According to GGA-PBEsol, La2WN4 in No. 70 has a calculated smallest direct gap of 1.522 eV.
At the LDA level, an isolated sheet of Bi3Sb3S4Te5 in No. 1 (2-layer-thick film) shows a calculated smallest direct gap of 0.394 eV.
Experimentally, bulk ZnTiO3 (R-3) has a band gap of 3.1 eV. At the r²SCAN level, the (10-11) surface of ilmenite-type ZnTiO3 in R-3 (8.4 Å film) shows a calculated smallest direct gap of 3.142 eV.
At the HSEsol level, CaYAgS3 (010) in No. 11 (7.8 Å thick film) shows a calculated smallest direct gap of 2.888 eV.